We ran PW91 on rhombohedral La6YLuO12 (lanthanum yttrium lutetium oxide) in R-3 (remark: doubtful: it includes the strain energy of another functional's geometry) and found that its enthalpy of mixing ΔH_mix from the R-3 end members La3YO6 and La3LuO6 is 3.744 meV/atom.